DFT results

HSE06 gives Ba4Zr(PO4)4 in R-3m a calculated band gap of 4.98 eV. r²SCAN predicts that Li3Ni7TiO11 in P1 has a shear modulus of 91 GPa and a Young's modulus of 233 GPa. r²SCAN+rVV10 predicts that AgMg$_2$ScS$_4$ in Cmmm has a calculated band gap of 1.84 eV. r²SCAN+rVV10 gives TaC in P6$_3$/mmc a bulk modulus of 336 GPa. In experiments on TaC (rock salt, Fm-3m), the bulk modulus is 283 GPa (single crystal, from measured single-crystal elastic constants). HSE06 predicts that 3R-MoS$_2$ has a calculated band gap of 1.43 eV. r²SCAN predicts that a LiHg$_2$Cd$_4$Ga(001) slab in I4/mcm has a work function of 3.76 eV. r²SCAN gives Tl2RuO4 in Pnma a shear modulus of 7 GPa and a Young's modulus of 18 GPa. r²SCAN gives VMn$_7$Co$_4$Zn$_2$Ga$_2$ in P$\bar{4}$2m a formation energy of -0.14 eV/atom.